Calculated properties

SrTi2HfO6 (P4/mmm), at 2 GPa / r2SCAN / mean atomic volume: 11.4 A^3/atom
LaAlSe2 (Cm) / HSE06 / theoretical electronic band gap: 0.68 eV